Compound, System, Theory, Remark, IR intensity per cell with the field normal to the surface [km/mol]
low-cristobalite SiO2(101) (single-silanol coverage: 4.9 nm⁻²), "band of the O-H stretch of hydrogen-bonded OH bonded to Si (the lower in wavenumber of 2 such; one mode per cell) at the reacting site after the step Si-O-H* + HfCl4 → Si-O-HfCl3* + HCl (earlier: SiCl4 binds at O-H and loses Cl as HCl, then H2O replaces the grafted group's Cl with OH, releasing HCl (three times)), 1.6 nm² surface cell", PBEsol, not checked against measurements; the product may have lower forms, 23